Simulation summary

rev-vdW-DF2 run on reaction Hf(MeCp)2(NH)* → Hf(MeCp)2* + NH* on Hf/N-terminated HfN(100) (remark: the barrier may be far too high, as the path may not begin at the reactant's lowest pose) finished: Hf-N distance in the transition state (breaking bond) = 3.26 Å, magnitude of the transition state's imaginary frequency (rigid slab) = 145 cm-1, net Bader charge on the adsorbate in the transition state = -1.00 e, zero-point correction to the forward barrier = 0.06 eV
HISS run on C_O with added H near the a-Al2O3/a-InGaZn4O7 interface, 0.3 Å into the amorphous Al2O3 from interface 1 (remark: one site in one model; a metastable level in HSE06; the passivant doesn't stay bonded at the defect; includes a wider rearrangement of the stack; an unsure charge correction; the same calculation in HSE06 missed its lab check) finished: transition level above valence band of amorphous InGaZn4O7 (+6/+5) = 2.20 eV
rev-vdW-DF2 run on SiH3CH3 adsorbed on Co/Si-terminated CoSi(100) precovered with 2.6 acac per nm², 1.56 nm² cell, acac: acetylacetonate (remark: this method missed its lab check on clean surfaces; it may split as it lands; the clean surface's cell may differ in width; it binds differently on the clean surface) finished: change in adsorption energy from the clean surface (positive if weaker) = 0.86 eV
PBEsol on HSE06 geometries run on bixbyite In2O3 (space group #206), zinc–zirconium defect pair (Zn_In–Zr_In), charge +1, spin 1/2, on the In site with 6 O at a mean 2.19 Å and the In site with 6 O at a mean 2.19 Å, about C1 symmetry, nucleus: Zr with 6 O at 2.06 to 2.19 Å, part of the defect, 6.17 Å from the atom with the most spin (remark: the isotropic part is numerically unsure by about 3 MHz; the isotropic part lacks core polarization) finished: isotropic ⁹¹Zr hyperfine coupling a = 0.50 MHz
RPBE on r2SCAN geometries run on cubic Mo3Al (space group #223), antimony at the molybdenum position, rich limits set by the pure elements or spontaneous vacancies, ignoring other compounds (remark: not checked against measurements) finished: solution energy (Mo-rich, Sb from bulk Sb) = 2.47 eV, solution energy (Al-rich, Sb from bulk Sb) = 2.16 eV
DFT (LDA) run on P21/c HfO2 with 6.25% of the cations replaced by Gd, charge-balanced by O vacancies at 1.56% site concentration, clamped to the polar phase's (001) plane at -1% biaxial strain, in its own lowest orientation, one quasi-random Hf30Gd2O63 cell (remark: not checked against measurements) finished: energy relative to the polar Pca21 film = -20.4 meV per formula unit
rev-vdW-DF2 run on monolayer AlSe (GaSe type) on monolayer HfSe2, parallel-stacked, AbC AbbA, sites lettered from the bottom, anions in capitals, strained to a common lattice (remark: not checked against measurements) finished: valence band maximum relative to the vacuum above = -5.615 eV, conduction band minimum relative to the vacuum above = -5.085 eV
rev-vdW-DF2 run on solid Mn(C6H5O)(CO)3 (C6H5O has SMILES [O-]C=C1C=CC=C1), molecular crystal, space group P21/c, 4 formula units per primitive cell finished: density = 1.786 g/cm³, lattice constant along the unique axis = 11.413 Å, lowest optical phonon wavenumber at Γ = 33 cm-1
HSE06+D3(BJ)//r2SCAN+rVV10 run on Mg4/4H-SiC(0001):H (one H on each top-layer Si), unreacted with the surface (remark: the same calculation in r2SCAN+rVV10 missed its lab check; a larger cell may hold a lower, longer shape; the flat form may be barely stable, or a saddle) finished: energy of the heaped or upright form less the flat-lying form = -0.07 eV
r2SCAN+rVV10 run on hydroxylated m-HfO2(-111) with 2.3 terminal and 2.3 bridging OH groups per nm², band of the O-H stretch of OH bonded to Mo (one mode per cell) at the reacting site after the step O-MoO2Cl* + H2O → O-MoO2(OH)* + HCl (earlier: MoO2Cl2 binds at O-H and loses Cl as HCl), 1.3 nm² cell (remark: not checked against measurements; the product may have lower forms) finished: infrared intensity (per cell, field normal to the surface) = 120 km/mol
harmonic transition-state theory on RPBE//rev-vdW-DF2 run on reaction Sc(Me-amd)Cp2* → Sc(Me-amd)(Cp)* + (Cp)* on Al/Sc-terminated Al3Sc(111) precovered with 2.0 (Cp) per nm², 2.03 nm² cell, Me-amd: N,N'-dimethylacetamidinate (remark: the path may rise further; only an estimate, as no saddle converged; may be too fast, as any rise to the separated fragments isn't counted; the reactant is unbound in this method, so this means little) finished: log10 of the forward rate constant in s⁻¹ (200 °C) = -1.9, log10 of the forward rate constant in s⁻¹ (300 °C) = 0.5, log10 of the forward rate constant in s⁻¹ (400 °C) = 2.1
DFT (r2SCAN) run on amorphous In-Ga oxide (In:Ga = 1:5), O atom (bonded to 1 In and 2 Ga; 2.97 Å from the defect) at interstitial H (charge -1; as H on metal; nearest metals Ga at 1.5 Å, In at 2.2 Å, Ga at 2.7 Å, Ga at 3.1 Å and Ga at 3.2 Å) (remark: not checked against measurements; a learned potential made the glass; usually not the lowest form at this charge; without the cell's charged background, about 0.2 eV higher per unit of positive charge; with the core hole its sign may differ) finished: initial-state O 1s binding-energy shift (relative to its element's mean in the defect-free film) = 0.34 eV, initial-state O 1s binding-energy shift (relative to the same atom without the defect) = 0.00 eV
DFT (PBEsol) run on (101) surface of α-cristobalite SiO2 with 4.9 Q³ silanols/nm², band of the O-H stretch of weakly hydrogen-bonded OH bonded to Si (the lower in wavenumber of 2 such; one mode per cell) at the reacting site before the step O-H* + Si(nPr)Cl3 → O-SiCl3* + C3H8, 1.6 nm² cell (remark: such values missed their lab check in r2SCAN+rVV10) finished: harmonic wavenumber = 3493 cm-1
B3LYP-D4/C-PCM with no outer waters run on aqueous [Cu(C6H8N3O2)(H2O)], distorted trigonal planar, singlet, ligand bound by 1 amine N and 1 ring N, protonated at ring N; ligand, in any protonation state: L-histidinate finished: highest harmonic wavenumber = 3827 cm-1
r2SCAN molecular dynamics run on amorphous InGaZnO4 with 2 F substituted for each O at 0.9 per nm², from the bare surface, recoil ejection of GaF from the surface, kick along the outward normal to the group GaF as a whole with ligands that it shared with its neighbours, which has 3 Ga-O, 1 Ga-F and 1 F-In bonds to the surface and whose Ga lies 1.48 Å below the highest atom, 1.16 nm² cell at 0 K, one trajectory after a recoil of 17.18 eV, the departing fragment being the kicked atoms with any ligands that hung on them, less any that have broken away (remark: a learned potential made the glass) finished: greatest force pulling the departing fragment back = 5.33 eV/Å, rise of the departing fragment at the greatest force = 2.48 Å
HSE06-D3(BJ)//r2SCAN+rVV10 run on clean Si(001)-2x1, reaction Si(SiH3)4(g) → Si(SiH3)3* + SiH3* (dissociative adsorption; the two halves go to facing atoms of two dimer rows) at whichever two nearby dimer atoms give the lowest path (bare Si and bare Si), 2.36 nm² cell (remark: not checked against measurements; other bonds change too) finished: reaction energy (from the separated reactants to the product) = -4.69 eV